Simulation summary

According to PET-MAD-S 1.6 (machine-learned potential), Fr4HgAsP (space group P2_1/m, no. 11) has a transverse speed of sound in a polycrystal of 1.020 km/s and an elastic Debye temperature of 94.39 K.
According to GGA-PBEsol, Sn_Pt in L12 Fe3Pt (space group Pm-3m, no. 221) (1-in-8 replacement) (remark: doubtful) has a net spin moment of the cell of 61.95 μB.
At the r²SCAN level, a (100) slab of Co-Ni-Zn compound Co2Ni8Zn (space group C2/m, no. 12) (12.2 Å thick) shows a density of states within about 0.2 eV of the Fermi level of 0.884 states/eV per atom, a spin polarisation near the Fermi level of -63.58 % and a largest spin moment on one atom of 2.186 μB.
At the r²SCAN level, the Rh-Cu compound RhCu (space group I4_1/amd, no. 141) shows a density of states within about 0.2 eV of the Fermi level of 1.245 states/eV per atom and a mean Fermi velocity of 2.310 10⁵ m/s.
At the HSE level, a (010) slab of Rb2HOBr (space group P2_1/m, no. 11) (11.0 Å thick) shows a computed band gap of 4.3 eV.
At the HSE06+D3(BJ) level, HfBr2I2 (space group P2/c, no. 13) shows a computed widest gap near the Fermi level of 3.275 eV and a computed gap between filled and empty levels of 3.275 eV.
At the HSE level, Mg substituting for Pb in Zr5Pb3Sb (space group P63/mcm) (1 in 12) shows a substitution energy of 1.5 eV.
At the r²SCAN level, neutral N_i in Hf-Pd-Bi compound HfPd9Bi2 (space group P4/mmm, no. 123) (24-atom simulation cell) shows a largest shift of a host atom of 0.248 Å.
At the MEAM (force field) level, a (100) slab of Zr-Ag compound ZrAg2 (space group I4/mmm, no. 139) (8.8 Å thick) shows a surface energy of 1.6 J/m2.
According to optB88-vdW, a (100) slab of titanium aluminum nitride TiAl3N4 (space group I4/mmm, no. 139) (10.3 Å thick) has a density of states within about 0.2 eV of the Fermi level of 0.345 states/eV per atom.
At the HISS level, neutral Vac_Pt in yttrium platinum selenide Y7Pt2Se2 (space group Imm2, no. 44) (33-atom simulation cell) shows a density of states within about 0.4 eV of the Fermi level of 0.593 states/eV per atom.
At the GGA-PBEsol level, a (001) slab of zinc tungsten oxide Zn2WO4 (space group C2/c, no. 15) (4.3 Å thick) (remark: doubtful: the cells may differ in a second way, such as a distortion that only some of them made, so their differences needn't come from the stated change) shows an electron affinity of 4.3 eV.
According to MS-PBEl, a (110) slab of francium indium oxide FrInO2 (space group I-42d, no. 122) (15.7 Å thick) has an electron affinity of 2.5 eV.
At the r²SCAN level, Fe3C-type Pt3Si shows a lattice constant a of 5.659 Å, a lattice constant b of 7.570 Å and a lattice constant c of 5.543 Å.
At the HSE level, the (010) surface of GaAlS3 (space group Pnma) (5.3 Å film) shows a computed band gap of 3.3 eV.
At the DD-r2SCANH level, Mn_Fe in magnesium iron tantalum oxide Mg2FeTaO6 (space group R3, no. 146) (1-in-4 replacement) (remark: not the ground state) shows a computed gap between filled and empty levels of 2.752 eV, a net spin moment of the cell of 19 μB and a largest spin moment on one atom of 4.146 μB.